Calculated properties

B₃AlN₂As₂ (P3m1) / rSCAN / density of states within about 0.2 eV of the Fermi level 0.023 states/eV per atom
NaGaS₂ (P-6m2), using the InGaS₂ cell parameters / PBE+D3(BJ) / density of states within about 0.2 eV of the Fermi level 0.640 states/eV per atom
ordered Ta₀.₅Nb₀.₅P (P3m1) / GGA-PBE (remark: doubtful) / density of states within about 0.2 eV of the Fermi level 0.405 states/eV per atom
PbZnSe2 (R-3m) / r2SCAN meta-GGA / density of states within about 0.2 eV of the Fermi level 0.028 states/eV per atom